Calculated properties

Compound	Space group	System	Theory	Remark	Result
MoO2Cl2 on unpassivated ZrN(100)	-	adsorbed as the whole molecule, 0.73 per square nanometre	r²SCAN+rVV10	this method missed its lab check	adsorption energy (negative if bound) -6.65 eV
amorphous SiBCN containing 8 atomic percent hydrogen (modeled as Si28B24N54C8H10)	-	reaction Si-C + CH3OH → Si-OCH3 + H-C of one molecule with one Si-C bond, at one 1.82 Å bond picked for a low transition state, with the attacked Si bonded to 3 N and 1 C, and the leaving C to 1 B and 2 Si at angles of 106° and 133° to the bond, at the transition state	r²SCAN+rVV10	the glass is a bond-switching model; other bonds change too; the attacked bond doesn't fully break	Bader charge of the attacked Si 3.06 e; Bader charge of the leaving C -2.44 e; Bader charge of the molecule's O -1.22 e; Bader charge of the transferred H 0.43 e
reaction Sc(MeCp)3* → Sc(cyclo[C(CH2)CHCHCHCH])(MeCp)2* + H* on Al/Sc-terminated Al3Sc(111) precovered with 15.3 Al per nm²	-	2.03 nm² surface supercell	harmonic transition-state theory on optB88-vdW//rev-vdW-DF2	the same calculation in rev-vdW-DF2 missed its lab check on clean surfaces' barriers; the surface itself rearranges; may be too fast, as any rise to the separated fragments isn't counted	log10 of the forward rate constant in s⁻¹ (200 °C) 2.8; log10 of the forward rate constant in s⁻¹ (300 °C) 4.5; log10 of the forward rate constant in s⁻¹ (400 °C) 5.7; log10 of the reaction probability per collision from the gas (300 °C) -0.3
3C-SiC	F-43m	Cu on Si's site, 3C polytype, charge 0, spin 3/2, about Td symmetry, nucleus: Cu with 4 C at 2.01 Å, part of the defect and with the most spin	PBEsol on HSE06 geometries	not checked against measurements	quadrupole coupling eQVzz/h of ⁶³Cu 0.00 MHz
near-interfacial nitrogen vacancy in the HfO2/GaN(0001) system	-	1.5 Å deep in GaN, interface 1, Ga-face (0001) GaN/HfO2	DFT-r2SCAN	one site in one model; one charge is only metastable; the same calculation in HSE06 missed its lab check	transition level above valence band of GaN (-1/-2) 3.15 eV; transition level above valence band of GaN (-1/-3) 3.15 eV; transition level above valence band of GaN (-2/-3) 3.15 eV
gas-phase dissociative ionization e⁻ + Sn(hmds)(OH) → Sn(OH)⁺ + hmds + 2 e⁻	-	hmds: bis(trimethylsilyl)amido	B2GP-PLYP-D3(BJ)//ωB97X-D3(BJ)	not checked against measurements	thermochemical threshold energy at 0 K 10.37 eV
amorphous Ga-Zn oxide (Ga:Zn = 2:1)	-	O atom (bonded to 2 Ga and 1 Zn; 3.81 Å from the defect) at interstitial H (charge -1; as a hydroxyl; nearest metals Ga at 2.4 Å, Zn at 2.5 Å, Ga at 2.7 Å, Zn at 2.8 Å and Ga at 2.9 Å)	DFT-r2SCAN	such values missed their lab check; a learned potential made the glass; metals trap two of the electrons; includes a lasting rearrangement of the glass	quadrupole coupling C_Q of ¹⁷O 4.76 MHz; field-gradient asymmetry η 0.21
Ga at the Σ17 (410)[001] symmetric tilt grain boundary in fcc Cu	-	most stable site, one solute atom per 0.79 nm²	DFT-r2SCAN	-	shortest Ga-Cu distance from the solute 2.32 Å; Bader charge of the Ga solute 0.24 e; Voronoi volume of the Ga solute 12.4 Å³
amorphous In-Ga-Zn-O (In:Ga:Zn = 1:1:2)	-	O atom (bonded to 2 Ga and 1 Zn; 2.83 Å from the defect) at interstitial H (charge -1; as H on metal; nearest metals Zn at 1.6 Å, Zn at 1.9 Å, Ga at 2.5 Å, Zn at 2.6 Å and Ga at 3.0 Å)	LAK on r²SCAN geometries	such values missed their lab check; a learned potential made the glass; usually not the lowest form at this charge	quadrupole coupling C_Q of ¹⁷O 3.96 MHz
Ta2N	P-31m	interstitial S atom, most stable configuration, S on the site of a displaced N atom, 6 Ta and 1 N neighboring S, host N left off lattice positions	DFT-r2SCAN	-	vibrational energy ħω of S in the fixed host (lowest of three modes) 55 meV; vibrational energy ħω of S in the fixed host (middle of three modes) 55 meV; vibrational energy ħω of S in the fixed host (highest of three modes) 58 meV
metathesis reaction TaCl5 + GeH4 → TaHCl4 + GeH3Cl in the gas phase	-	-	PW6B95-D3(BJ)//ωB97X-D3(BJ)	not checked against measurements	activation enthalpy at 298 K (from separated reactants, singlet path) 83.0 kJ/mol
clean C54-TiSi2(001)	-	surface Ti atom (bonded to 8 Si, and to F of the adsorbate; 0.1 Å above the adsorbate-free surface's top heavy atom; one of 2 alike) beside intact adsorbed TiF4, surface coverage 0.64 nm⁻²	r²SCAN ΔSCF on r²SCAN+rVV10 geometries	its lab check passed, but had no case like this; the thin slab distorts; the surface is metastable, as it has a lower form	core-level Ti 2p3/2 binding-energy shift (relative to the substrate's own line) 0.93 eV; initial-state part of the Ti 2p3/2 shift (relative to the substrate's own line) 1.28 eV; final-state (screening) part of the Ti 2p3/2 shift (relative to the substrate's own line) -0.35 eV
OH-terminated α-cristobalite SiO2(101) with 4.9 single Si-OH groups per nm²	-	band of the bend of OH bonded to Si (the highest in wavenumber of 3 such; one mode per cell) at the reacting site before the step Hf-O-H* + TiCl4 → Hf-O-TiCl3* + HCl (earlier: HfCl4 binds at O-H and loses Cl as HCl, then H2O replaces the grafted group's Cl with OH, releasing HCl (three times)), 1.6 nm² supercell	DFT-PBEsol	such values missed their lab check in r2SCAN+rVV10	harmonic wavenumber 1108 cm-1
diamond cubic Si	Fd-3m	substitutional Ga next to substitutional In, total spin moment of 1 μB in the -1 charge state and 0 μB in the -2 charge state	DFT-HSE06	the pair isn't bound at some charges	mass-weighted displacement ΔQ between the charge states (-1/-2) 1.68 amu^½ Å; largest displacement of an atom between the charge states (-1/-2) 0.10 Å
4-atom Cu cluster on the bare GaAs(110) surface	-	best structure from the search, no reaction with the substrate	DFT-PBEsol	the same calculation in r2SCAN+rVV10 missed its lab check; an atom lies within the surface; includes a change of depth between the clusters; rests on an intact structure that is metastable against reacting with the surface	energy to split into adsorbed clusters of 2 and 2 atoms 0.68 eV
the reaction (CH3)2NNH2* → CH3N(CH2)NH2* + H* on Ir(111) precovered with 7.8 CO per nm²	-	1.03 nm² cell	r²SCAN+rVV10//rev-vdW-DF2	the same calculation in rev-vdW-DF2 missed its lab check on clean surfaces' barriers; the layer rearranges into a higher form than its reference, and a lower one may exist	activation barrier from the adsorbed reactant 1.09 eV; energy of the transition state less that on the clean surface, both relative to the gas 0.94 eV
excess Ru atom in non-crystalline SrTiO3	-	q = +1, EF = Eg/2 above the VBM, average of the lowest-energy sites of all cells	r²SCAN+rVV10 on r²SCAN geometries	not checked against measurements; a learned potential made the glass	solution energy (against bulk Ru) 1.86 eV; solution energy (against a free Ru atom) -4.81 eV
ZrC	Fm-3m	interstitial Pt atom	DFT-r2SCAN	not checked against measurements; it pushes an atom of C off its site	solution energy (against bulk Pt) 5.82 eV
substitutional Cl on a Sc site at the metastable Al3Sc(111)/N-terminated wurtzite AlN(000-1) coincidence interface	-	area per solute 1.16 nm², supercell with 4:13 surface cells, rotation angle 13.9°, in-plane strains in AlN of 3.2% and 3.2%	DFT-r2SCAN	not checked against measurements; an idealized interface, with no sites tried inside the AlN; the clean interface may be only metastable; the conductor would break within itself first; the fracture surfaces are metastable	free-surface segregation energy from a substitutional site in bulk Al3Sc (negative if bound) (solute on the Al3Sc fracture surface) -5.46 eV
the reaction Rh(CH2CHCH2)(CO)2* → Rh(CH2CHCH2)(CO)* + CO* on Al/Rh-terminated RhAl(110) precovered with 4.0 Al(CH3) per nm²	-	1.01 nm² cell	harmonic transition-state theory on rev-vdW-DF2	this method missed its lab check on clean surfaces' barriers	log10 of the backward rate constant in s⁻¹ (300 °C, per site at unit coverages) 3.8; log10 of the reaction probability per collision from the gas (300 °C, if the layer doesn't block it) 0.0
Al2O3 on (0001) GaN	-	Al atom (bonded to 4 O at 1.75 to 1.89 Å; 2.4 Å from the defect's centre; 2.2 Å into the amorphous Al2O3 from the interface at the Ga face (0001) of GaN) at an O vacancy with added H (charge +1; 0.7 Å into the amorphous Al2O3 from the interface at the Ga face (0001) of GaN) in a stack	PBEsol ΔSCF on HSE06 geometries	atoms' shifts narrowly missed their lab check; one small model of the interface; the glass has partly ordered; the frozen core made Al's shifts 12% off in test molecules	core-level Al 2p binding-energy shift (relative to the same atom without the defect) 0.93 eV; initial-state part of the Al 2p shift (relative to the same atom without the defect) 0.98 eV; final-state (screening) part of the Al 2p shift (relative to the same atom without the defect) -0.05 eV
ordered Mg0.5Zn0.5O	Pmc2_1	Li replacing Mg, atomically ordered alloy	DFT-r2SCAN	-	distance from the Li atom to its nearest neighbour, O (charge 0) 1.89 Å; displacement of the Li atom from the lattice site (charge 0) 0.22 Å
gaseous Hf(NiPr2)(OMe)3⁻	-	doublet, anion of: (diisopropylamido)trimethoxohafnium	ωB97X-D3(BJ)	the ion is at best metastable	Hf-N distance 2.113 Å; shortest Hf-O distance (center to ligand) 1.985 Å; longest Hf-O distance (center to ligand) 2.000 Å; smallest N-Hf-O angle 96 degrees; largest N-Hf-O angle 117 degrees; smallest O-Hf-O angle 93 degrees
amorphous In-Ga-Zn-O (In:Ga:Zn = 4:1:1)	-	O atom (bonded to 4 In; to 3 In without the defect; 3.51 Å from the defect) at an O vacancy (charge 0; the missing O was bonded to 3 In; nearest metals In at 1.5 Å, In at 2.3 Å, In at 2.8 Å, In at 3.8 Å and In at 3.9 Å)	DFT-r2SCAN	such values missed their lab check; a learned potential made the glass; includes a lasting rearrangement of the glass	quadrupole coupling C_Q of ¹⁷O 3.04 MHz; field-gradient asymmetry η 0.47
diamond-cubic Ge	Fd-3m	Na on Ge's site, charge -3, Na relaxed off the site, like an interstitial beside a vacancy, no free-carrier scattering, 1e20 defects/cm³	HSE06 (partly with r²SCAN force constants) + T-matrix and Boltzmann transport	the same calculation in r2SCAN missed its lab check on dopants that give free carriers; from a small supercell, whose images affect the defect strongly; rough, as an atom is too loosely held to be harmonic	reduction of the lattice thermal conductivity at 300 K 61 %; added thermal resistivity at 300 K 23 m K/kW
Rh	Fm-3m	free-standing 3.08 nm thick (111) film, 14 atomic planes, ordered array of 8 O adatoms per nm² on the upper surface, at 300 K, current flow in the [10-1] direction	DFT-r2SCAN	not checked against measurements; for the clean film: magnetic here, unlike the bulk, perhaps spuriously; for the clean film: functionals differ widely on its moments	ratio to the clean film's ballistic conductance (along the same crystal direction) 0.843
reaction Ti(CH3)2Cp2* → Ti(CH3)2(Cp)* + (Cp)* on Si-terminated TiSi(210) (axes b < c < a)	-	-	RPBE//rev-vdW-DF2	DFT didn't follow the whole path; the saddle is mainly another motion than the bond's breaking	energy of the transition state relative to the gas-phase reactant 1.77 eV
the gas-phase ligand exchange MoOF4 + Zn(C2H5)2 → MoO(C2H5)F3 + Zn(C2H5)F	-	-	r²SCAN-D4 on a saddle from the learned potential OrbMol-v2	not checked against measurements; DFT didn't confirm this saddle	transition-state electronic energy relative to the separated reactants (singlet path) -1.6 kJ/mol
a free-standing (111) film of 4 cation layers cut from polar orthorhombic (Pca21) Hf0.5Zr0.5O2	-	polar axis c, Hf and Zr in alternate planes, with 4 H2O taken up on each face and 1 × (H⁺ taken off on the positive face and H⁺ added on the negative face) per 45 Å² cell	LDA on r²SCAN+rVV10 geometries	not checked against measurements; some molecules are loosely bound and turn easily; sensitive to the arrangement of H	vacuum level at the polarization's positive face minus that at its negative face 0.93 eV
the gas-phase abstraction Sb(N(CH3)2)3 + CH3 → Sb(CH3NCH2)(N(CH3)2)2 + CH4	-	-	ωB97X-D3(BJ)	-	activation entropy at 298 K and 1 bar (from separated reactants, doublet path) -129.6 J/(mol K); zero-point contribution to the activation enthalpy (from separated reactants, doublet path) -2.7 kJ/mol
bare (110)-oriented W	-	band of the skeletal bend at N bonded to two C and two W (mixed with the skeletal bend at W bonded to N and 10 W; the 3rd highest in wavenumber of 3 such; one mode per cell) at the reacting site after the step SiMe3(NMe2) → SiMe3* + NMe2*, 1.1 nm² supercell	DFT-PBEsol	such values missed their lab check in r2SCAN+rVV10; the product may have lower forms	harmonic wavenumber 315 cm-1
cleavage reaction N2H4(a) → 2 NH2(a) on the CH3-covered Ru(0001) facet (5.9 CH3 per square nanometre)	-	1.02 nm² surface supercell	harmonic transition-state theory on rev-vdW-DF2	this method missed its lab check on clean surfaces' barriers	log10 of the forward rate constant in s⁻¹ (200 °C) 10.9; log10 of the forward rate constant in s⁻¹ (300 °C) 11.3; log10 of the forward rate constant in s⁻¹ (400 °C) 11.6; log10 of the backward rate constant in s⁻¹ (300 °C, per site at unit coverages) -4.0